tetragonal diindium pentatelluride (space group I4/m) by r²SCAN+rVV10 => shear elastic modulus 16.6 GPa, Young modulus 39.6 GPa, Poisson's ratio σ 0.20, density ρ 5.97 g/cc, bulk modulus −V(∂P/∂V) 21.3 GPa, elastic anisotropy index Aᵁ 0.44
hexagonal Co6UGe6 (space group P6/mmm) by r2SCAN => cell volume per atom 13.4 Å³ per atom